Computed values

When MgGa3 (Pm-3m) is calculated with BEEF-vdW, the density of states within about 0.2 eV of the Fermi level is 0.352 states/eV per atom and the mean Fermi velocity is 12.51 10⁵ m/s.
We ran HSE06 on a (11-20)-oriented surface of ordered LaIn0.25Ga0.75 (R-3m, #166) (8.0 Å film) (remark: doubtful: the cell's symmetry or starting geometry may have kept it from a lower structure) and found that its density of states within about 0.2 eV of the Fermi level is 0.918 states/eV per atom.